Nb4AlC3 MAX phase by DFT-r2SCAN → 450 nm reflectance 56 %, 550 nm reflectance 56 %, 633 nm reflectance 58 %, 650 nm reflectance 58 %
orthorhombic Ta4Mo3Pt (Pmmm) by DFT-r2SCAN → bulk modulus K 247 GPa
orthorhombic Ba5RhAu2 (Pbam) by DFT-r2SCAN → average Ba Bader charge 1.01 e, average Rh Bader charge -1.90 e, average Au Bader charge -1.57 e
orthorhombic FeNi5Pd12 (Cmmm) by DFT-r2SCAN → distance between the nearest nickel and palladium atoms 2.57 angstrom, distance between the nearest iron and palladium atoms 2.59 angstrom
orthorhombic Y2ScNi (Imm2) by DFT-r2SCAN → distance between the nearest scandium and nickel atoms 2.58 angstrom, distance between the nearest yttrium and nickel atoms 2.82 angstrom
Ag3O2(SeO4) (Cmc21) by DFT-r2SCAN → DOS(EF) 0.17 per eV per atom
Pd3Ag2Au (P21/m) by DFT-r2SCAN → intraband plasma frequency 5.39 eV, root-mean-square Fermi velocity 6.11 ×10⁵ m/s, interconnect figure of merit ρλ 11.9 ×10⁻¹⁶ Ω m², plasma frequency along the direction where it is lowest 5.11 eV, maximum plasma frequency 5.54 eV, figure of merit ρλ along the optimal transport axis 10.5 ×10⁻¹⁶ Ω m²
monoclinic CoCr2Te4 (C2/m) by DFT-r2SCAN → average Co Bader charge 0.36 e, average Cr Bader charge 0.96 e, average Te Bader charge -0.57 e
orthorhombic Zr5TiIn6 (Immm) by DFT-r2SCAN → Ti-site Vzz 2.68 ×10²¹ V/m², titanium electric field gradient (EFG) asymmetry parameter 0.37, Ti quadrupolar coupling magnitude 16.0 MHz, highest-frequency Ti NQR line 3.39 MHz
BaNiUS3 (Cmcm) by DFT-r2SCAN → a-axis hole effective mass 1.2 m_e, hole effective mass along b 2.0 m_e, hole eff. mass (c direction) 2.6 m_e
rhombohedral BaGa (R-3m) by r2SCAN+rVV10 → resistivity–mean free path product along the worst axis 99.2 ×10⁻¹⁶ Ω m²
monoclinic CsAlP2S7 (C2) by r2SCAN+rVV10 shifted to the HSE06 gap → direct optical absorption onset E_onset at 1 μm⁻¹ 3.83 eV, theoretical absorption onset relative to the band gap 0.15 eV, direct optical absorption onset E_onset at 10 μm⁻¹ 4.04 eV, direct contribution to the absorption coefficient at 589 nm 0.00 per μm, ideal PCE at 0.5 μm absorber thickness (direct transitions only) 0.3 %
monoclinic Cs3RbMg2Pb2 (Pm) by DFT-r2SCAN → E_hull 2 meV/atom, cohesion energy 1.72 eV per atom, theoretical density 4.10 g cm⁻³, SOC-corrected formation energy -0.258 eV per atom
tetragonal SrCoRhP2 (I-4m2) by DFT-r2SCAN (remark: metallic, and in good metals electrons carry most of the heat) → bulk modulus divided by modulus of rigidity 1.95, vl 4.96 km/s, speed of sound (transverse waves) 2.73 km/s, Debye-averaged speed of sound 3.05 km/s, Debye temperature (ΘD) 348 K, κ_min 0.85 W m⁻¹ K⁻¹
Ni2FeO2(BO3) (Pbam) by r2SCAN+U → bandgap pressure coefficient αP -8.3 meV/GPa, theoretical change in band gap per unit volumetric strain 1.57 eV, theoretical change in the smallest direct energy gap per unit volumetric strain 0.91 eV, logarithmic derivative of the magnetic moment with respect to volume 0.08, bulk modulus 190 GPa
monoclinic Rb2Ag2BaI6 (C2/m) by r2SCAN+rVV10 → 4p-projected electron count per Rb site in the occupied bands 6.0, band center ε_4p − E_VBM of occupied Rb states -10.35 eV, 4d-projected electron count per Ag site in the occupied bands 9.9, band center ε_4d − E_VBM of occupied Ag states -2.88 eV, 5p-projected electron count per Ba site in the occupied bands 6.0, band center ε_5p − E_VBM of occupied Ba states -12.59 eV
monoclinic LiPaBr6 (C2) by r2SCAN+SOC → valence-band spin splitting 0.00 meV, CB spin splitting 1 meV
Pt4GaSb (P4/mmm) by DFT-r2SCAN → imaginary part of the interband dielectric function at 3 eV 9.6, imaginary part of the interband dielectric function at 5 eV 7.0
tetragonal K2CoNpO6 (I4/mmm) by r2SCAN+U → formation enthalpy -2.1 eV per atom
SrIrF6 (Fm-3m) by DFT-r2SCAN → average volume per atom 20 Å^3/atom
tetragonal YAg6Ga2 (P4/mmm) by DFT-r2SCAN → imaginary part of the interband dielectric function at 3 eV 7.5, imaginary part of the interband dielectric function at 5 eV 5.5
orthorhombic BaTeS2 (Imm2) by DFT-HSE06 → theoretical electronic band gap 1.7 eV
tetragonal Sc2Rh5BeB2 (P4/mbm) by DFT-r2SCAN → distance between the nearest rhodium and boron atoms 2.17 angstrom, distance between the nearest rhodium and beryllium atoms 2.51 angstrom, distance between the nearest scandium and boron atoms 2.55 angstrom
Pr4Si2O7Se3 (I41/amd) by DFT-r2SCAN → Si-site Vzz -2.74 ×10²¹ V/m², silicon electric field gradient (EFG) asymmetry parameter 0.92
tetragonal Y2Rh5GeB2 (P4/mbm) by DFT-r2SCAN → real relative permittivity (n² − k²) at 633 nm 6.7, imaginary part of the dielectric function at 633 nm 18
rhombohedral Au2Sb3 (R-3m) by DFT-r2SCAN → wavelength of the dip in R(λ) 720 nm, R_min at the reflectivity dip 79 %
monoclinic Tl3MnHf2Se6 (C2/m) by r2SCAN+rVV10 → 6s-projected electron count per Tl site in the occupied bands 1.8, DOS-weighted average of E − EF over occupied Tl 6s states -6.13 eV, 6p-projected electron count per Tl site in the occupied bands 1.1, 3d-projected electron count per Mn site in the occupied bands 5.3, DOS-weighted average of E − EF over occupied Mn 3d states -3.95 eV, 5d-projected electron count per Hf site in the occupied bands 2.7
cubic GdPd3 (Pm-3m) by DFT-r2SCAN → imaginary part of the interband dielectric function at 3 eV 23, imaginary part of the interband dielectric function at 5 eV 11
triclinic NbV3Mo6 (P-1) by DFT-r2SCAN → average Bader volume per Nb atom 15.4 Å³, average Bader volume per V atom 11.5 Å³, average Bader volume per Mo atom 16.8 Å³
rhombohedral B13C2 (R-3m) by DFT-r2SCAN → intraband plasma frequency 3.24 eV, root-mean-square Fermi velocity 3.73 ×10⁵ m/s, interconnect figure of merit ρλ 18.6 ×10⁻¹⁶ Ω m², plasma frequency along the direction where it is lowest 2.69 eV, maximum plasma frequency 4.11 eV, figure of merit ρλ along the optimal transport axis 13.1 ×10⁻¹⁶ Ω m²
orthorhombic FeB4 (iron tetraboride) (Immm) by DFT-r2SCAN → Fe-site Vzz -5.72 ×10²¹ V/m², iron electric field gradient (EFG) asymmetry parameter 0.28, B-site Vzz 1.25 ×10²¹ V/m², boron electric field gradient (EFG) asymmetry parameter 0.75, B quadrupolar coupling magnitude 1.23 MHz, highest-frequency B NQR line 0.670 MHz
SrO2 (Immm) by DFT-HSE06 → theoretical electronic band gap 4.2 eV